formula  symmetry  case  method  calculated electronic band gap [eV]
SiSn  F-43m  -  evGW0@r2SCAN  1.1
YSc2In2N5  Immm  -  DFT-HSE06  2.2
PNO2Br6  C2/m  -  DFT (LDA)  0.4
Pt3Si  C2/m  biaxially strained by +1.5% in the (001) plane, cell otherwise fixed  DFT-HSE06  0.0
alpha-CF4  C2/c  at 2 GPa  TASK  13.5
Cu4SrBa3O8  Cm  biaxially strained by +3% in the (010) plane, cell otherwise fixed  optPBE-vdW  0.0
ilmenite-type VCuO3  R-3  +4.5% uniaxial deformation along [0001]  DFT-HSE06  1.5
In2Al5P6As  R3m  -  DFT-HSE06  1.9